Computed values

Cs3KAg4O4 in Imm2
functional: HSE06 hybrid DFT
remark: doubtful: it includes the strain energy of another functional's geometry
energy of mixing from CsAgO and KAgO in the I4/mmm structure: 12.94 meV/atom